Computed values

SnTiS₃Se [P3m1] was studied in rVV10, where its density equals 4.174 g/cm^3, its average nearest-neighbor distance ⟨dNN⟩ equals 2.553 angstrom, its unit cell dimension a equals 3.634 angstrom, its unit-cell parameter c equals 11.89 angstrom and its mean bond length between the Ti site and its 6 nearest neighbours equals 2.543 angstrom.
Ba3ZrTi2O9 [Cmm2] was studied in DFT (PBEsol), where its density equals 6.090 g/cm^3, its average nearest-neighbor distance ⟨dNN⟩ equals 2.111 angstrom, its unit cell dimension a equals 5.697 angstrom, its cell length b equals 17.10 angstrom, its unit-cell parameter c equals 4.159 angstrom and its mean bond length between the Zr site and its 6 nearest neighbours equals 2.091 angstrom.
Within DFT (PBE), Ta3W [Cmmm] is found to have a density of 17.07 g/cm^3, an average nearest-neighbor distance ⟨dNN⟩ of 2.796 angstrom, a unit cell dimension a of 3.258 angstrom, a cell length b of 4.686 angstrom, a unit-cell parameter c of 9.260 angstrom and a mean bond length between the W site and its 8 nearest neighbours of 2.815 angstrom.
In the lab, Zr2CTl (P63/mmc) shows a density of 9.17 g/cm³ (M2AX (211 MAX phase), theoretical density from lattice parameters) and a = 3.36, c = 14.79 Å (Cr2AlC type (H-phase)). Zr₂CTl MAX phase was studied in DFT (PBEsol), where its density equals 9.168 g/cm^3, its average nearest-neighbor distance ⟨dNN⟩ equals 2.505 angstrom, its unit cell dimension a equals 3.345 angstrom, its unit-cell parameter c equals 14.91 angstrom and its mean bond length between the Tl site and its 12 nearest neighbours equals 3.254 angstrom.
Within DFT (PBEsol), MnLi₂O₂ [Immm] (remark: not the ground state) is found to have a density of 3.490 g/cm^3, an average nearest-neighbor distance ⟨dNN⟩ of 1.931 angstrom, a unit cell dimension a of 2.794 angstrom, a cell length b of 3.846 angstrom, a unit-cell parameter c of 8.930 angstrom and a mean bond length between the Mn site and its 4 nearest neighbours of 1.905 angstrom.
Within DFT (PBE), Ir₂GdKSe₆ [P4/mmm] is found to have a density of 7.326 g/cm^3, an average nearest-neighbor distance ⟨dNN⟩ of 2.660 angstrom, a unit cell dimension a of 4.809 angstrom, a unit-cell parameter c of 10.34 angstrom and a mean bond length between the Se site and its 2 nearest neighbours of 2.555 angstrom.
Within DFT (PBE), SnAu₆Ge [Pmm2] is found to have a density of 14.94 g/cm^3, an average nearest-neighbor distance ⟨dNN⟩ of 2.914 angstrom, a unit cell dimension a of 5.025 angstrom, a cell length b of 5.971 angstrom, a unit-cell parameter c of 5.087 angstrom and a mean bond length between the Au site and its 12 nearest neighbours of 3.001 angstrom.
Experiment gives SnNi3 (P63/mmc) a = 5.293, c = 4.244 Å (D0_19). hexagonal SnNi₃ was studied in DFT (PBEsol), where its density equals 9.861 g/cm^3, its average nearest-neighbor distance ⟨dNN⟩ equals 2.532 angstrom, its unit cell dimension a equals 5.227 angstrom, its unit-cell parameter c equals 4.196 angstrom and its mean bond length between the Ni site and its 12 nearest neighbours equals 2.593 angstrom.
Within DFT (PBE), NiCuAl2 [R3m] is found to have a density of 5.403 g/cm^3, an average nearest-neighbor distance ⟨dNN⟩ of 2.501 angstrom, a unit cell dimension a of 2.760 angstrom, a unit-cell parameter c of 24.62 angstrom and a mean bond length between the Ni site and its 12 nearest neighbours of 2.627 angstrom.
Within DFT (PBE), CoRuB [Fmmm] is found to have a density of 9.350 g/cm^3, an average nearest-neighbor distance ⟨dNN⟩ of 2.229 angstrom, a unit cell dimension a of 4.537 angstrom, a cell length b of 7.266 angstrom, a unit-cell parameter c of 7.361 angstrom and a mean bond length between the Ru site and its 15 nearest neighbours of 2.590 angstrom.
Within DFT (PBE), Ta2H [C2/m] is found to have a density of 15.61 g/cm^3, an average nearest-neighbor distance ⟨dNN⟩ of 1.932 angstrom, a unit cell dimension a of 4.866 angstrom, a cell length b of 3.259 angstrom, a unit-cell parameter c of 4.903 angstrom and a cell angle beta (conventional cell) of 96.77 degrees.
Within DFT (PBEsol), TiPbO₂Te [Pmm2] is found to have a density of 6.852 g/cm^3, an average nearest-neighbor distance ⟨dNN⟩ of 2.234 angstrom, a unit cell dimension a of 3.701 angstrom, a cell length b of 5.034 angstrom, a unit-cell parameter c of 5.394 angstrom and a mean bond length between the Te site and its 2 nearest neighbours of 2.767 angstrom.